{"compound": "Σ5 (310) symmetric tilt grain boundary about the [001] axis in L12 Al3Sc, with Co substituting for Al", "system": "GB solute coverage = 1.89 atoms nm⁻²", "method": "DFT-r2SCAN", "nearest-neighbor Co-Al distance (shortest) [Å]": 2.37, "dilation normal to the GB plane relative to the clean GB [Å]": -0.15}